Computed values

formula; case; method; remark; Hf 4f7/2 core-level shift with respect to the substrate line [eV]; initial-state term of ΔEB(Hf 4f7/2) relative to the substrate line [eV]; final-state (screening) contribution to the Hf 4f7/2 binding energy shift from the substrate line [eV]
aminated m-HfO2(001) with 3.8 bridging NH2/nm² and 3.8 bridging OH/nm²; "surface Hf atom (bonded to 5 O and N, and to Cl of the adsorbate; 1.2 Å below the adsorbate-free surface's top heavy atom) beside reacted Cl2 (split into Cl (on Hf) and Cl (on N)), adsorption density 0.95 nm⁻²"; r²SCAN ΔSCF on r²SCAN+rVV10 geometries; "its lab check passed, but had no case like this; the surface is metastable, as it has a lower form; other products may be lower; less sure for a transition metal in a compound"; 0.16; 0.11; 0.05